{"compound": "NbTiSi4", "space_group": "Amm2, No. 38", "method": "MACE-MPA-0 (machine-learned potential)", "K_0 [GPa]": 159}
{"compound": "RuNiCo6Si16", "space_group": "Fm-3m, No. 225", "method": "MACE-MPA-0 (machine-learned potential)", "K_0 [GPa]": 180}
{"compound": "AuPt", "space_group": "P4/mmm, No. 123", "method": "PW91", "K_0 [GPa]": 188}
{"compound": "ordered GeSn1.5Si0.5N4", "space_group": "C2, No. 5", "method": "SevenNet-l3i5 (machine-learned potential)", "K_0 [GPa]": 147}
{"compound": "In5Ag4AuSn2", "space_group": "Cm, No. 8", "method": "PET-MAD-S 1.6 (machine-learned potential)", "K_0 [GPa]": 52}
{"compound": "Zr3Ti4NbN8", "space_group": "Pm", "method": "MACE-MPA-0 (machine-learned potential)", "K_0 [GPa]": 251}
{"compound": "B4N2AsP", "space_group": "P1, No. 1", "method": "GFN1-xTB (tight binding)", "K_0 [GPa]": 184}
{"compound": "PtCo2Fe", "space_group": "Pmmm, No. 47", "method": "MACE-MPA-0 (machine-learned potential)", "K_0 [GPa]": 189}
{"compound": "Ge7Si5", "space_group": "Cm, No. 8", "method": "DFT (PBEsol)", "K_0 [GPa]": 80}
{"compound": "AsSbSTe2", "space_group": "C2/m, No. 12", "method": "SevenNet-l3i5+D3(BJ) (machine-learned potential)", "K_0 [GPa]": 35}
{"compound": "Pt2Li3AgH4", "space_group": "C2", "method": "PET-OMat-S (machine-learned potential)", "remark": "doubtful", "K_0 [GPa]": 54}
{"compound": "ordered W0.5Mo0.5S0.5Se1.5", "space_group": "Pmn21, No. 31", "method": "PET-OMat-S+D3(BJ) (machine-learned potential)", "K_0 [GPa]": 56}
{"compound": "ferroelectric LiNbO3", "space_group": "R3c", "method": "DFT (PBEsol)", "K_0 [GPa]": 116, "expt.": "bulk modulus 112 GPa"}
{"compound": "ordered K0.5Na0.5SbO3", "space_group": "R3, No. 146", "method": "DFT (PBE)", "K_0 [GPa]": 43}
{"compound": "ordered InAs0.2Sb0.8", "space_group": "R3m, No. 160", "method": "MACE-MPA-0 (machine-learned potential)", "K_0 [GPa]": 42}
{"compound": "Si5C3", "space_group": "P-43m, No. 215", "method": "revPBE", "K_0 [GPa]": 154}